revPBE+D3(BJ) predicts that Al3P2As (P3m1, #156) (+2.4% biaxial strain parallel to (0001), zero out-of-plane strain) has an effective mass of electrons of 0.33 m_e. SCAN predicts that BiS2 (C2/m, #12) has an effective mass of electrons of 0.36 m_e. PBEsol predicts that ordered Hf0.5Zr0.25Ti0.25O2 (C222, #21) has an effective mass of electrons of 0.86 m_e. optB88-vdW gives Cd2Mg5O7 (R-3m, #166) an effective mass of electrons of 0.32 m_e. PBEsol predicts that Zr2MgO5 (Cmcm, #63) has an effective mass of electrons of 1.47 m_e. AM05 gives ZnSiO3 (C2/m, #12) (under uniaxial strain of -2.25% in the [010] direction) an effective mass of electrons of 0.34 m_e. PBEsol predicts that Zn2SnMgO4 (P-42m, #111) has an effective mass of electrons of 0.41 m_e. PBE+D4 predicts that ordered Ga0.5Al0.5As0.5Sb0.5 (P3m1, #156) ((0001) biaxial strain, ε = -1%) has an effective mass of electrons of 0.11 m_e. PBE predicts that Al3Sb2As (P3m1) has an effective mass of electrons of 0.09 m_e. r2SCAN gives ordered AlP0.4As0.6 (Imm2, #44) (same cell size and shape as Ga5P2As3) (remark: doubtful) an effective mass of electrons of 0.33 m_e. PBE gives monoclinic HfO2 an effective mass of electrons of 1.44 m_e. r2SCAN gives CdCs4AsP (R3m, #160) an effective mass of electrons of 0.30 m_e. LDA gives ZrGeSi4N8 (R3m) an effective mass of electrons of 0.40 m_e. PBEsol predicts that Ga2HgS4 (Aem2, #39) has an effective mass of electrons of 0.18 m_e. rSCAN gives ScGaAs2 (P3m1) an effective mass of electrons of 0.80 m_e. PBEsol+U predicts that MnKNaF4 (I4mm, #107) has an effective mass of electrons of 0.55 m_e.